{"formula": "monoclinic HfO2", "sg": "P21/c", "case": "Ba on Hf's site next to Ta on Hf's site, charge -1, atom: Ba with 7 O at 2.36 to 2.59 Å, part of the defect", "xc": "HSE06 ΔSCF on r2SCAN geometries", "remark": "such values missed their lab check, which had only other elements", "ΔEB(Ba 3d) relative to Ba_Hf (q = -2) [eV]": 0.27}